ordered Mg0.5Cd0.5S0.5Se0.5 (R3m, #160), -2.25% biaxial strain in the (0001) plane
functional: DFT-PBEsol
remark: without LO-TO splitting
highest zone-center phonon frequency: 328 cm⁻¹

CoNiCu2 (I-4m2, #119)
functional: MACE-MPA-0 (machine-learned potential)
remark: without LO-TO splitting
highest zone-center phonon frequency: 244 cm⁻¹

4H-ZnS (P6_3mc, #186), +1.6% uniaxial strain along [0001]
functional: HSE12
computed smallest direct gap: 3.719 eV
expt.: unstrained ZnS (4H, P63mc): band gap = 3.85 eV

tetradymite-type Bi2Te2Se, -1.5% uniaxial strain along [1-100]
functional: HSE06+D3(BJ)
computed band gap: 0.41 eV
expt.: unstrained Bi2Te2Se (R-3m): band gap = 0.3 eV

Zr5Te (Cmmm, #65), at 8 GPa
functional: DFT-PBEsol
lattice constant a: 4.681 Å
lattice constant b: 13.80 Å
lattice constant c: 3.750 Å
density: 8.002 g/cm³
mean distance to the nearest neighbour: 2.950 Å
mean distance from the Zr site to its 12 nearest neighbours: 3.083 Å

CsLi2SeCl (I4mm, #107)
functional: SCAN+rVV10
hole mass (harmonic mean over directions): 1.899 m_e

MgMn2Se2Te (Imm2, #44), on the lattice of MgZn2Se2Te
functional: DFT-PBEsol
density of states within about 0.2 eV of the Fermi level: 0.170 states/eV per atom
spin polarisation near the Fermi level: -61.34 %
largest spin moment on one atom: 4.271 μB

WZrGe2 (P-6m2, #187)
functional: r2SCAN+SOC
mean Fermi velocity: 3.681 10⁵ m/s

Bi3ScS3Te3 (Pm, #6)
functional: HSE06+D3(BJ)
formation energy: -0.78 eV per atom

Hg3S2Te (I-4m2)
functional: DFT-PBEsol
shear modulus (Hill average): 13.33 GPa
Young's modulus (Hill average): 36.87 GPa
elastic constant C11: 80.20 GPa
elastic constant C12: 32.90 GPa
elastic constant C13: 46.79 GPa
elastic constant C33: 60.80 GPa

CsScSe2 (R-3m, #166)
functional: B3LYP
computed smallest direct gap: 3.293 eV

Ta3Ga (Pmmn, #59)
functional: DFT-PBEsol
volume: 16.9 Å³ per atom